According to r2SCAN on r2SCAN+rVV10 geometries, the reaction Si-O + HF → Si-F + H-O of one molecule with one Si-O bond in amorphous SiO2 of low density (at the bond with the lowest transition state found) (remark: barely checked against measurements; the glass is a bond-switching model; probably about 0.2 eV too low, to judge by coupled cluster on molecules; the attacked bond doesn't fully break) has an activation barrier ΔE‡ referenced to the molecule's most stable precursor state at the bond of 0.74 eV.
According to CCSD(T)//PBE0-D3(BJ), the gas-phase reaction SnF(OH)3 → Sn(OH)3 + F has a bond dissociation energy at 298 K (as an enthalpy) of 474.4 kJ/mol.
At the transition-state theory on r2SCAN+rVV10 level, the reaction O-H* + MoOCl4 → O-MoOCl3* + HCl on a-Si2N2O surface with 1.7 NH2 nm⁻², 3.4 OH nm⁻² and 3.4 NH nm⁻² (10 Pa gas pressure, 1.18 nm² cell) (remark: this method missed its lab check on sticking probabilities; its edge-sharing tetrahedra may be unusually reactive; one patch of a glass that a learned potential made; the adsorbed by-product has given its proton to another atom; the slab has a lower form) shows a decadic logarithm of the reverse reaction rate constant, k in s⁻¹, at 250 °C of 8.9.
According to DFT-r2SCAN, polar orthorhombic (Pca21) HfO2 with Mg on 3.12% of the cation sites and compensating vacancies on 1.56% of the O sites ((111) film at -3% biaxial strain, one quasi-random Hf31MgO63 cell, single domain, axis 1 the long one and 3 along the polarization as counted from fluorite) (remark: not checked against measurements) has a C11 of 443 GPa, a C22 of 428 GPa, a C33 of 415 GPa, a C23 of 147 GPa, a C13 of 144 GPa and a C12 of 184 GPa.